At the r2SCAN+SOC level, CsMgZn3Bi3 (Pmm2) shows a calculated bandgap of 0.00 eV.
At the PBEsol+D3(BJ) level, ordered InAlTe₁.₅S₁.₅ (Cm) shows a me* of 0.58 m₀.
At the BEEF-vdW level, Zr4PdHg (P4/mmm) shows a mean density of states in a window of roughly ±0.2 eV centred on EF of 0.862 states/eV per atom, an arithmetic mean of the Voigt and Reuss shear moduli of 36.40 GPa, a VRH Young's modulus of 98.13 GPa, a C11 of 167.1 GPa, a C12 of 63.53 GPa and a C13 of 100.0 GPa.
According to HSE, RbPbSbBr4Cl2 (C2) has a formation energy from the elements of -1.17 eV per atom.
At the GGA-PBEsol level, Ta₂CaO₆ (C2/m) shows an arithmetic mean of the Voigt and Reuss shear moduli of 53.81 GPa, a VRH Young's modulus of 137.8 GPa, an ω_max(Γ) of the simulation cell of 846.3 cm⁻¹, a Poisson's ratio (Hill) of 0.280, a longitudinal wave velocity of the polycrystalline aggregate of 5.128 km/s and a transverse elastic wave velocity in the polycrystal of 2.834 km/s.
According to GGA-PBEsol, CuRhIr₂ (I-4m2) has a C13 of 238.4 GPa, a C33 of 460.3 GPa, a C44 of 179.3 GPa, a direction-averaged ωp of 5.962 eV, a ħω_p,ab of 6.813 eV and a c-axis Drude plasma frequency of 3.713 eV.
At the GGA-PBEsol level, SnCoFe₂ (F-43m) shows a mean density of states in a window of roughly ±0.2 eV centred on EF of 0.650 states/eV per atom, an average band velocity magnitude at EF of 3.390 10⁵ m/s, a DOS spin polarization near EF of -15.99 %, an arithmetic mean of the Voigt and Reuss shear moduli of 68.92 GPa, a VRH Young's modulus of 184.0 GPa and a C11 of 230.6 GPa.
According to HSE, CuPt₄Ta₃ (Pmmm) has an elastic Debye temperature θD of 310.3 K.
According to r2SCAN+D3(BJ), PdNa₂H₆ (Fm-3m) (+3% uniaxial strain along [001], other dimensions held) has a static k value of 6.9.
According to r²SCAN, AlRuW (I4mm) has a mean density of states in a window of roughly ±0.2 eV centred on EF of 0.442 states/eV per atom, an average band velocity magnitude at EF of 4.943 10⁵ m/s, a direction-averaged ωp of 4.773 eV, a ħω_p,ab of 4.639 eV, a c-axis Drude plasma frequency of 5.029 eV and a direction-averaged resistivity scaling figure of merit (ρ0λ) of 12.13 10⁻¹⁶ Ω m².
According to r²SCAN, ordered In₀.₇₅Al₀.₂₅P₀.₂₅Sb₀.₇₅ (P3m1) has a mean density of states in a window of roughly ±0.2 eV centred on EF of 0.041 states/eV per atom.
At the GGA-PBEsol level, ZrMg₂SO₃ (Cm) shows a bulk modulus B of 97 GPa.
According to r2SCAN+rVV10, AuBaH₃ (R3m) has a mh* (harmonic average over directions) of 1.250 m₀.
According to GGA-PBEsol, ZnAgLi₂ (P4/mmm) (at 6 GPa) has an average volume per atom of 13.3 Å³/atom.
At the HSE12 level, GaPdMg (P-6m2) shows a mean density of states in a window of roughly ±0.2 eV centred on EF of 0.210 states/eV per atom and an average band velocity magnitude at EF of 11.86 10⁵ m/s.
At the SevenNet-l3i5 (machine-learned potential) level, CdBi2Te2Se2 (C2) shows an average volume per atom of 31.9 Å³/atom.
According to PET-MAD-S 1.6 (machine-learned potential), BaLi₂SiS₄ (I-42m) has a formation energy from the elements of -1.63 eV per atom.
At the SCAN+rVV10 level, Ru₆Nb₂B (Fm-3m) shows a mean density of states in a window of roughly ±0.2 eV centred on EF of 0.544 states/eV per atom.
According to GGA-PBEsol, InScLu (P4/nmm) has a formation energy from the elements of -0.31 eV per atom.
According to evGW@r2SCAN, GaK₂H₅ (P4/mmm) has a calculated bandgap of 3.91 eV.
At the HSE level, Hg₃Pt₂Sr (P6/mmm) shows a lowest q = 0 optical phonon frequency ν_opt (minus sign if imaginary) of 28.62 cm⁻¹.
At the HSE level, Ga₂Ir₂Gd (I4/mmm) (+2% uniaxial strain along [001], other dimensions held) shows a mean density of states in a window of roughly ±0.2 eV centred on EF of 0.393 states/eV per atom, a DOS spin polarization near EF of -9.87 %, a highest spin moment of any atom of 7.147 μ_B, a strain energy of 4.701 meV per atom and an applied uniaxial stress (σ > 0 for tension) of 4.123 GPa.
At the GGA-PBEsol level, InZnCsBr₄Cl₂ (C2) shows a bulk modulus B of 16 GPa.
At the HSEsol level, AgRbF₂ (R-3m) shows a calculated bandgap of 4.19 eV.